GeSi3 (space group R-3m), point defect Sb_Ge, 1/8 substitution by LDA (remark: doubtful: it includes the strain energy of another functional's geometry) -> substitution energy 0.9 eV
corundum-type indium(III) oxide, (0001) surface, slab thickness = 9.8 Å by PBE+D3 -> ionization energy 6.4 eV; vs measured: In2O3 (Ia-3): ionisation energy 8.15 eV